Computed values

When 4H-SiC (P63mc) with Sn on 2.08% of the C sites (1.0×10²¹ cm⁻³) (periodic array of neutral dopants, site beside 4 Si (hexagonal), at the undoped r2SCAN lattice, site symmetry 3m, no spin-orbit coupling) is calculated with LAK on r²SCAN geometries (remark: not checked against measurements; another form is close in energy, and other methods may prefer it), the ΔE_CBM (doped minus undoped, host cores aligned) is -0.060 eV, the unfolded weight at the conduction band edge Ec is 95 % and the tin character of the conduction band edge is 3.1 %.
When indium-doped 4H-SiC (P6_3mc) containing 3.0×10²¹ cm⁻³ of substitutional In_Si (6.25% of that sublattice) (periodically repeated neutral dopants, h site coordinated by 4 C, r2SCAN lattice constants of the pristine host, site symmetry 3m, no SOC) is calculated with r2SCAN (remark: not checked against measurements; another form is close in energy, and other methods may prefer it; its carriers are neither clearly free nor bound), the ΔE_CBM (doped minus undoped, host cores aligned) is 0.217 eV, the unfolded weight at the conduction band edge Ec is 91 %, the indium character of the conduction band edge is 4.4 % and the Ec(minority spin) − Ec(majority spin) is 0.021 eV.
When heavily tin-doped 3C-SiC (F-43m, doping concentration 1.8×10²¹ cm⁻³, 3.7% C-site substitution) (regularly spaced neutral dopants, constrained to the pristine r2SCAN cell, no SO coupling) is calculated with r2SCAN (remark: not checked against measurements), the ΔE_CBM (doped minus undoped, host cores aligned) is -0.044 eV, the unfolded weight at the conduction band edge Ec is 93 % and the tin character of the conduction band edge is 4.8 %.
We ran TASK on r²SCAN geometries on 3C-SiC (F-43m) with N on 3.7% of the Si sites (1.8×10²¹ cm⁻³) (periodic array of neutral dopants, at the undoped r2SCAN lattice, site symmetry 3m, no spin-orbit coupling) (remark: not checked against measurements) and found that its ΔE_CBM (doped minus undoped, host cores aligned) is 0.124 eV, its unfolded weight at the conduction band edge Ec is 84 %, its nitrogen character of the conduction band edge is 7.1 % and its Ec(minority spin) − Ec(majority spin) is -0.160 eV.
When P63mc 4H-SiC with 1.56% substitution of C by B (7.6×10²⁰ cm⁻³) (neutral dopant in a periodic supercell, quasi-cubic site with 4 Si neighbors, undoped r2SCAN lattice parameters, 3m site symmetry, without SOC) is calculated with LAK on r²SCAN geometries (remark: not checked against measurements; another form is close in energy, and other methods may prefer it; its carriers are neither clearly free nor bound), the ΔE_CBM (doped minus undoped, host cores aligned) is 0.047 eV, the unfolded weight at the conduction band edge Ec is 99 %, the boron character of the conduction band edge is 0.5 % and the Ec(minority spin) − Ec(majority spin) is 0.001 eV.
We ran TASK on r²SCAN geometries on 4H-SiC (P63mc) with Ga on 2.08% of the C sites (1.0×10²¹ cm⁻³) (periodic array of neutral dopants, site beside 4 Si (hexagonal), at the undoped r2SCAN lattice, site symmetry 3m, no spin-orbit coupling) (remark: not checked against measurements; another form is close in energy, and other methods may prefer it) and found that its ΔE_CBM (doped minus undoped, host cores aligned) is 0.004 eV, its unfolded weight at the conduction band edge Ec is 97 %, its gallium character of the conduction band edge is 2.5 % and its Ec(minority spin) − Ec(majority spin) is 0.013 eV.
When S-doped SnO2 (P42/mnm, 2.08% of O sites substituted, 1.1×10²¹ cm⁻³) (periodic array of neutral dopants, at the undoped r2SCAN lattice, site symmetry m, no spin-orbit coupling) is calculated with TASK on r²SCAN geometries (remark: not checked against measurements; another form is close in energy, and other methods may prefer it), the ΔE_CBM (doped minus undoped, host cores aligned) is 0.104 eV, the unfolded weight at the conduction band edge Ec is 98 % and the sulfur character of the conduction band edge is 1.5 %.
When antimony-doped 3C-SiC (F-43m) with [Sb_C] = 7.6×10²⁰ cm⁻³ (1.56% of that sublattice) (regularly spaced neutral dopants, constrained to the pristine r2SCAN cell, no SO coupling) is calculated with TASK on r²SCAN geometries (remark: not checked against measurements), the ΔE_CBM (doped minus undoped, host cores aligned) is -0.095 eV, the unfolded weight at the conduction band edge Ec is 98 % and the antimony character of the conduction band edge is 2.5 %.
We ran r²SCAN on r²SCAN+rVV10 geometries on 2H-MoTe2 (P63/mmc) containing 1.6×10²¹ cm⁻³ substitutional P_Te defects (6.25% of Te sites) (bulk layered structure, periodically repeated neutral impurities, r2SCAN+rVV10 lattice of the pure host, spin-orbit coupling not included) (remark: not checked against measurements; its carriers are neither clearly free nor bound) and found that its ΔE_CBM (doped minus undoped, host cores aligned) is 0.089 eV, its unfolded weight at the conduction band edge Ec is 90 % and its phosphorus character of the conduction band edge is 0.8 %.
We ran LAK on r²SCAN geometries on aluminum-doped 4H-SiC (P6_3mc) containing 1.0×10²¹ cm⁻³ of substitutional Al_C (2.08% of that sublattice) (periodically repeated neutral dopants, h site coordinated by 4 Si, r2SCAN lattice constants of the pristine host, site symmetry 3m, no SOC) (remark: not checked against measurements; another form is close in energy, and other methods may prefer it) and found that its ΔE_CBM (doped minus undoped, host cores aligned) is -0.028 eV, its unfolded weight at the conduction band edge Ec is 96 %, its aluminum character of the conduction band edge is 2.0 % and its Ec(minority spin) − Ec(majority spin) is 0.015 eV.
We ran LAK on r²SCAN geometries on 3C-SiC (F-43m) with In on 3.7% of the Si sites (1.8×10²¹ cm⁻³) (periodic array of neutral dopants, at the undoped r2SCAN lattice, no spin-orbit coupling) (remark: not checked against measurements; its carriers are neither clearly free nor bound) and found that its ΔE_CBM (doped minus undoped, host cores aligned) is 0.093 eV, its unfolded weight at the conduction band edge Ec is 97 %, its indium character of the conduction band edge is 3.6 % and its Ec(minority spin) − Ec(majority spin) is -0.002 eV.
We ran HSE06 on r²SCAN geometries on GaN (P63mc) with Cd on 6.25% of the Ga sites (2.7×10²¹ cm⁻³) (periodic array of neutral dopants, at the undoped r2SCAN lattice, no spin-orbit coupling) (remark: not checked against measurements; its carriers are neither clearly free nor bound) and found that its ΔE_CBM (doped minus undoped, host cores aligned) is 0.002 eV, its unfolded weight at the conduction band edge Ec is 99 %, its cadmium character of the conduction band edge is 3.1 % and its Ec(minority spin) − Ec(majority spin) is 0.038 eV.
When heavily gallium-doped 3C-SiC (F-43m, doping concentration 3.0×10²¹ cm⁻³, 6.25% C-site substitution) (regularly spaced neutral dopants, constrained to the pristine r2SCAN cell, no SO coupling) is calculated with HSE06 on r²SCAN geometries (remark: not checked against measurements; its carriers are neither clearly free nor bound), the ΔE_CBM (doped minus undoped, host cores aligned) is 0.063 eV, the unfolded weight at the conduction band edge Ec is 95 % and the gallium character of the conduction band edge is 5.7 %.
When 2H-MoSe2:N (P63/mmc, [N] = 6.7×10²⁰ cm⁻³, 2.08% of Se sites) (bulk layered structure, periodically repeated neutral impurities, r2SCAN+rVV10 lattice of the pure host, spin-orbit coupling not included) is calculated with LAK on r²SCAN+rVV10 geometries (remark: not checked against measurements; its carriers are neither clearly free nor bound), the ΔE_CBM (doped minus undoped, host cores aligned) is 0.062 eV, the unfolded weight at the conduction band edge Ec is 92 %, the nitrogen character of the conduction band edge is 0.3 % and the Ec(minority spin) − Ec(majority spin) is 0.020 eV.
When B-substituted InGaZnO4 (R3m, 25% of the Ga sublattice, 3.1×10²¹ cm⁻³) (crystal with Ga and Zn in separate layers, periodic array of neutral dopants, at the undoped r2SCAN lattice, site symmetry 3m, no spin-orbit coupling) is calculated with TASK on r²SCAN geometries (remark: not checked against measurements), the ΔE_CBM (doped minus undoped, host cores aligned) is -0.133 eV, the unfolded weight at the conduction band edge Ec is 79 % and the boron character of the conduction band edge is 2.8 %.
When boron-doped 3C-SiC (F-43m) with [B_C] = 4.5×10²⁰ cm⁻³ (0.926% of that sublattice) (regularly spaced neutral dopants, constrained to the pristine r2SCAN cell, no SO coupling) is calculated with LAK on r²SCAN geometries (remark: not checked against measurements; its carriers are neither clearly free nor bound), the ΔE_CBM (doped minus undoped, host cores aligned) is 0.020 eV, the unfolded weight at the conduction band edge Ec is 100 %, the boron character of the conduction band edge is 0.3 % and the Ec(minority spin) − Ec(majority spin) is 0.000 eV.
When β-Ga2O3:S (C2/m) with [S] = 3.2×10²¹ cm⁻³ (5.56% of the O sites) (periodic array of neutral dopants, site beside 3 Ga (1 of them tetrahedral), at the undoped r2SCAN lattice, no spin-orbit coupling) is calculated with r2SCAN (remark: not checked against measurements), the ΔE_CBM (doped minus undoped, host cores aligned) is 0.262 eV, the unfolded weight at the conduction band edge Ec is 94 % and the sulfur character of the conduction band edge is 2.8 %.
When germanium-doped 3C-SiC (F-43m) with [Ge_C] = 7.6×10²⁰ cm⁻³ (1.56% of that sublattice) (regularly spaced neutral dopants, constrained to the pristine r2SCAN cell, no SO coupling) is calculated with HSE06 on r²SCAN geometries (remark: not checked against measurements), the ΔE_CBM (doped minus undoped, host cores aligned) is -0.017 eV, the unfolded weight at the conduction band edge Ec is 99 % and the germanium character of the conduction band edge is 1.3 %.
When 4H-SiC (P63mc) with Ge on 0.781% of the C sites (3.8×10²⁰ cm⁻³) (periodic array of neutral dopants, site beside 4 Si (quasi-cubic), at the undoped r2SCAN lattice, site symmetry 3m, no spin-orbit coupling) is calculated with LAK on r²SCAN geometries (remark: not checked against measurements; another form is close in energy, and other methods may prefer it), the ΔE_CBM (doped minus undoped, host cores aligned) is -0.009 eV, the unfolded weight at the conduction band edge Ec is 92 % and the germanium character of the conduction band edge is 0.8 %.
We ran LAK on r²SCAN geometries on P63mc 4H-SiC with 0.781% substitution of Si by Ga (3.8×10²⁰ cm⁻³) (periodically repeated neutral dopants, h site coordinated by 4 C, r2SCAN lattice constants of the pristine host, site symmetry 3m, no SOC) (remark: not checked against measurements; another form is close in energy, and other methods may prefer it; its carriers are neither clearly free nor bound) and found that its ΔE_CBM (doped minus undoped, host cores aligned) is 0.023 eV, its unfolded weight at the conduction band edge Ec is 99 % and its gallium character of the conduction band edge is 0.3 %.
We ran HSE06 on r²SCAN geometries on heavily aluminum-doped 3C-SiC (F-43m, doping concentration 3.0×10²¹ cm⁻³, 6.25% C-site substitution) (regularly spaced neutral dopants, constrained to the pristine r2SCAN cell, no SO coupling) (remark: not checked against measurements) and found that its ΔE_CBM (doped minus undoped, host cores aligned) is 0.027 eV, its unfolded weight at the conduction band edge Ec is 93 %, its aluminum character of the conduction band edge is 4.8 % and its Ec(minority spin) − Ec(majority spin) is 0.038 eV.
When 2H-WS2 (P63/mmc) containing 2.3×10²¹ cm⁻³ substitutional N_S defects (6.25% of S sites) (bulk layered structure, periodically repeated neutral impurities, r2SCAN+rVV10 lattice of the pure host, spin-orbit coupling not included) is calculated with HSE06 on r²SCAN+rVV10 geometries (remark: not checked against measurements; its carriers are neither clearly free nor bound), the ΔE_CBM (doped minus undoped, host cores aligned) is 0.163 eV, the unfolded weight at the conduction band edge Ec is 88 % and the nitrogen character of the conduction band edge is 0.8 %.
When La-substituted InGaZnO4 (R3m, 25% of the Zn sublattice, 3.1×10²¹ cm⁻³) (ordered uncharged dopants in a crystal with separate gallium and zinc layers, r2SCAN-optimized lattice of the undoped material, spin-orbit effects ignored) is calculated with r2SCAN (remark: not checked against measurements), the ΔE_CBM (doped minus undoped, host cores aligned) is 0.053 eV, the unfolded weight at the conduction band edge Ec is 86 % and the lanthanum character of the conduction band edge is 2.3 %.
We ran TASK on r²SCAN geometries on InGaZnO4 (R3m) with Y on 25% of the Zn sites (3.1×10²¹ cm⁻³) (crystal with Ga and Zn in separate layers, periodic array of neutral dopants, at the undoped r2SCAN lattice, no spin-orbit coupling) (remark: not checked against measurements) and found that its ΔE_CBM (doped minus undoped, host cores aligned) is -0.086 eV, its unfolded weight at the conduction band edge Ec is 93 % and its yttrium character of the conduction band edge is 2.6 %.
When indium-doped 3C-SiC (F-43m) with [In_Si] = 4.5×10²⁰ cm⁻³ (0.926% of that sublattice) (regularly spaced neutral dopants, constrained to the pristine r2SCAN cell, no SO coupling) is calculated with r2SCAN (remark: not checked against measurements; its carriers are neither clearly free nor bound), the ΔE_CBM (doped minus undoped, host cores aligned) is 0.034 eV, the unfolded weight at the conduction band edge Ec is 98 %, the indium character of the conduction band edge is 0.8 % and the Ec(minority spin) − Ec(majority spin) is 0.000 eV.
We ran LAK on r²SCAN+rVV10 geometries on 2H-MoSe2 (P63/mmc) containing 2.0×10²¹ cm⁻³ substitutional N_Se defects (6.25% of Se sites) (bulk layered structure, periodically repeated neutral impurities, r2SCAN+rVV10 lattice of the pure host, spin-orbit coupling not included) (remark: not checked against measurements; its carriers are neither clearly free nor bound) and found that its ΔE_CBM (doped minus undoped, host cores aligned) is 0.139 eV, its unfolded weight at the conduction band edge Ec is 82 % and its nitrogen character of the conduction band edge is 0.5 %.
When β-Ga2O3:S (C2/m) with [S] = 1.6×10²¹ cm⁻³ (2.78% of the O sites) (periodic array of neutral dopants, site beside 3 Ga (1 of them tetrahedral), at the undoped r2SCAN lattice, no spin-orbit coupling) is calculated with r2SCAN (remark: not checked against measurements), the ΔE_CBM (doped minus undoped, host cores aligned) is 0.137 eV, the unfolded weight at the conduction band edge Ec is 97 % and the sulfur character of the conduction band edge is 1.6 %.
When germanium-doped 4H-SiC (P6_3mc) containing 1.3×10²¹ cm⁻³ of substitutional Ge_C (2.78% of that sublattice) (neutral dopant in a periodic supercell, quasi-cubic site with 4 Si neighbors, undoped r2SCAN lattice parameters, 3m site symmetry, without SOC) is calculated with TASK on r²SCAN geometries (remark: not checked against measurements; another form is close in energy, and other methods may prefer it), the ΔE_CBM (doped minus undoped, host cores aligned) is 0.017 eV, the unfolded weight at the conduction band edge Ec is 97 % and the germanium character of the conduction band edge is 2.1 %.
When heavily tin-doped 3C-SiC (F-43m, doping concentration 1.5×10²¹ cm⁻³, 3.12% C-site substitution) (regularly spaced neutral dopants, constrained to the pristine r2SCAN cell, no SO coupling) is calculated with TASK on r²SCAN geometries (remark: not checked against measurements), the ΔE_CBM (doped minus undoped, host cores aligned) is -0.033 eV, the unfolded weight at the conduction band edge Ec is 95 % and the tin character of the conduction band edge is 3.7 %.
When 1.85 at.% In-substituted Si (Fd-3m, impurity density 9.2×10²⁰ cm⁻³) (regularly spaced neutral dopants, constrained to the pristine r2SCAN cell, no SO coupling) is calculated with HSE06 on r²SCAN geometries (remark: not checked against measurements; its carriers are neither clearly free nor bound), the ΔE_CBM (doped minus undoped, host cores aligned) is 0.056 eV, the unfolded weight at the conduction band edge Ec is 97 % and the indium character of the conduction band edge is 2.1 %.
We ran TASK on r²SCAN geometries on P63mc GaN containing 2.7×10²¹ cm⁻³ of Si_N substitutional defects (6.25% of N sites) (regularly spaced neutral dopants, constrained to the pristine r2SCAN cell, no SO coupling) (remark: not checked against measurements) and found that its ΔE_CBM (doped minus undoped, host cores aligned) is 0.078 eV, its unfolded weight at the conduction band edge Ec is 81 %, its silicon character of the conduction band edge is 0.8 % and its Ec(minority spin) − Ec(majority spin) is 0.019 eV.